r2SCAN predicts that Li/GaAs(001) has an interface energy of -2.30 J/m2.